DFT results

r²SCAN predicts that Ag2CrO4 (space group Fddd) has a ΔE_f of -1.16 eV atom⁻¹. In experiments on Ag2CrO4 (Pnma), the formation enthalpy is -731.74 kJ/mol (298 K).

r2SCAN+rVV10 predicts that InGaAs2 (space group I-42d) has a ΔE_f of -0.39 eV atom⁻¹.

HSE06+D3 predicts that Mg5Ga6SnSe9S6 (space group P31m) has a ΔE_f of -1.03 eV atom⁻¹.

HSEsol gives SbAs3O9 (space group P21/c, #14) a ΔE_f of -1.23 eV atom⁻¹.

r²SCAN predicts that HfAc2S5 (space group Pnma, #62) has a ΔE_f of -2.29 eV atom⁻¹.

r2SCAN+rVV10 gives Rb8H3O (space group R-3m, #166) a ΔE_f of -0.40 eV atom⁻¹.

r²SCAN predicts that SnBa3Ge3Se (space group Pnma, #62) has a ΔE_f of -1.05 eV atom⁻¹.

r²SCAN gives Ca4Ba3H12BrCl (space group P-6, #174) a ΔE_f of -0.92 eV atom⁻¹.

r²SCAN gives BeTa2Si2 (space group P4/mbm, #127) a ΔE_f of -0.21 eV atom⁻¹.

r2SCAN+U gives GaCo3Ac4O12 (space group P-1, #2) a ΔE_f of -2.65 eV atom⁻¹.

r²SCAN gives MoSr5O8 (space group Pnnm, #58) a ΔE_f of -2.80 eV atom⁻¹.

HSE gives lithium indium oxide (LiInO2) (space group R-3m, #166) a ΔE_f of -1.75 eV atom⁻¹.

r2SCANh gives VNi24Mg11O36 (space group Cmmm, #65) a ΔE_f of -1.98 eV atom⁻¹.

r²SCAN predicts that W2HfO6 (space group Pnma, #62) has a ΔE_f of -2.55 eV atom⁻¹.

r²SCAN gives IrNiGe2 (space group Pmc21, #26) a ΔE_f of -0.31 eV atom⁻¹.

GGA-PBEsol gives ZnSr2O3 (space group Immm, #71) a ΔE_f of -2.29 eV atom⁻¹.

r2SCAN+U+rVV10 predicts that CuPdN4O12 (space group P21, #4) has a ΔE_f of -0.40 eV atom⁻¹.

r2SCAN+rVV10 predicts that Na3AsTe3 (space group P213, #198) has a ΔE_f of -0.72 eV atom⁻¹.

r2SCAN+rVV10 predicts that TaZnSr2O5F (space group Pc, #7) has a ΔE_f of -3.12 eV atom⁻¹.

r²SCAN predicts that Ga3PtNi2 (space group P212121, #19) has a ΔE_f of -0.48 eV atom⁻¹.

r²SCAN gives Ta36MgSi17C18 (space group P-6m2, #187) a ΔE_f of -0.55 eV atom⁻¹.

r²SCAN gives Ir3Ge7 (space group Im-3m) a ΔE_f of -0.23 eV atom⁻¹.

r²SCAN predicts that FeTiB6 (space group Pmn21, #31) has a ΔE_f of -0.44 eV atom⁻¹.

r²SCAN gives V2CuO5 (space group P-1, #2) a ΔE_f of -2.19 eV atom⁻¹.